Calculated properties

[r²SCAN] CrMnFe2 (space group Immm, no. 71): avg. Bader vol. (Cr) = 11.9 Å^3, avg. Bader vol. (Mn) = 12.3 Å^3, avg. Bader vol. (Fe) = 12.7 Å^3
[r²SCAN+rVV10] As2Te2Se (space group R-3m, no. 166): nearest-neighbour bond length d(As–Te) = 2.80 Å, nearest-neighbour bond length d(As–Se) = 2.83 Å
[r²SCAN+rVV10] 1T-SnSeS: bandgap pressure coefficient α_P = -22.1 meV/GPa, computed dE_g/d ln V = 0.56 eV, computed hydrostatic deformation potential of the lowest direct gap (dE/d ln V) = -0.82 eV, bulk modulus −V(∂P/∂V) = 25.2 GPa
[r²SCAN+SOC] C15H10Cl2O (space group P-1, no. 2): valence-band spin splitting = 0.00 meV, linear spin-splitting coefficient for holes = 0.00 eV Å, spin-splitting energy ΔE (CB) = 0.00 meV, SOC-induced spin-splitting parameter α (conduction band) = 0.00 eV Å
[r²SCAN] La2Cu2SnGe (space group P-6m2, no. 187): occupation n_4p per Ge atom = 3.3, occupied Ge 4p band centre relative to E_F = -2.24 eV
[r²SCAN] Ti3InCN (space group P-3m1, no. 164): EFG tensor eigenvalue V_zz for N = 0.09 ×10²¹ V/m², N-site field-gradient asymmetry parameter = 0.00, N quadrupolar coupling magnitude = 0.045 MHz, highest NQR transition frequency for N = 0.034 MHz
[r²SCAN] Eu2O2(CO3) (space group Cmcm, no. 63): effective density of states for holes at T = 300 K = 1e+20 cm⁻³, valence-band separation E_v1 − E_v2 within the VBM spin channel = 0.00 eV, splitting between the highest spin-up and highest spin-down valence states = 0.78 eV
[r²SCAN+rVV10] Cs2NaGeCl5 (space group Cmc21, no. 36): mean energy of the filled chlorine 3p states measured from the valence band edge = -2.43 eV
[r²SCAN+SOC] struvite-type RbMgAsO4·6H2O: valence-band spin splitting = 2 meV, spin-splitting energy ΔE (CB) = 0.00 meV
[r²SCAN] Na4PbCl6 (space group Cmcm, no. 63): nearest-neighbour bond length d(Na–Cl) = 2.74 Å, nearest-neighbour bond length d(Pb–Cl) = 2.88 Å
[r²SCAN+SOC] C12H8N4S4Zn (space group C2/c, no. 15): valence-band spin splitting = 0.00 meV, linear spin-splitting coefficient for holes = 0.00 eV Å, spin-splitting energy ΔE (CB) = 0.00 meV, SOC-induced spin-splitting parameter α (conduction band) = 0.00 eV Å
[r²SCAN] Co2Pd (space group I4/mmm): imaginary part of the dielectric constant due to interband transitions at 3 eV = 14, imaginary part of the dielectric constant due to interband transitions at 5 eV = 4.9
[r²SCAN] Y2RuAlC (space group P4/mmm): imaginary part of the dielectric constant due to interband transitions at 0.5 eV = 23, imaginary part of the dielectric constant due to interband transitions at 0.75 eV = 24, imaginary part of the dielectric constant due to interband transitions at 1 eV = 25, imaginary part of the dielectric constant due to interband transitions at 1.25 eV = 20, imaginary part of the dielectric constant due to interband transitions at 1.5 eV = 21, imaginary part of the dielectric constant due to interband transitions at 2 eV = 19
[r²SCAN] Ca8RhBi2 (space group C2/m): g(E_F) = 0.38 per eV per atom
[r²SCAN+rVV10] AuIn2Te4 (space group P3m1, no. 156): occupation n_5d per Au atom = 9.6, occupied Au 5d band centre relative to E_F = -4.22 eV, occupation n_5s per In atom = 1.1, occupied In 5s band centre relative to E_F = -6.34 eV, occupation n_5p per In atom = 1.8, occupation n_5s per Te atom = 1.8
[r²SCAN] Nb5V (space group C2/m, no. 12): ω_p = 3.94 eV, Fermi-surface rms average of v_F = 3.00 ×10⁵ m/s, ρλ = 10.8 ×10⁻¹⁶ Ω m², minimum plasma frequency = 3.71 eV, largest principal plasma frequency = 4.18 eV, resistivity scaling figure of merit ρλ for the best axis = 10.0 ×10⁻¹⁶ Ω m²
[r²SCAN] Ba3Pd2Sn2 (space group Pbcm, no. 57): avg. Bader vol. (Ba) = 29.5 Å^3, avg. Bader vol. (Pd) = 27.2 Å^3, avg. Bader vol. (Sn) = 37.3 Å^3
[r²SCAN] Sc5ZrRu4 (space group P4/mmm, no. 123): lightness (L*) = 73, a* value = -5, CIELAB yellow-blue coordinate b* = 3, C* (CIELAB color) = 5
[HSE06] cubic Laves phase Au2Pb: computed band gap with SOC = 0.00 eV [measured: band gap = 0 eV (a metal, no gap)]
[r²SCAN] Mn2FeSi (space group Pmmm, no. 47): nearest-neighbour bond length d(Mn–Fe) = 2.53 Å, nearest-neighbour bond length d(Mn–Si) = 2.53 Å
[r²SCAN] YCuGa (space group P-6m2, no. 187): width of the hyperbolic region = 0.00 eV, average interband ε₂ between 800 and 2500 nm = 28
[r²SCAN] Ag5(AsO4)F2 (space group Amm2): nearest-neighbour bond length d(As–O) = 1.70 Å, nearest-neighbour bond length d(Ag–O) = 2.19 Å, nearest-neighbour bond length d(Ag–F) = 2.33 Å
[r²SCAN] Ir3InAl2 (space group P4/mmm): bulk modulus B = 226 GPa
[r²SCAN] Ca2Ni16Ga (space group R3m, no. 160): average volume per atom = 12 Å3/atom